ReWSe2S2, nanosheet by LDA (remark: doubtful: it includes the strain energy of another functional's geometry) => ΔE_mix vs. isostructural 2D WReS4 and 2D WReSe4 -7.510 meV per atom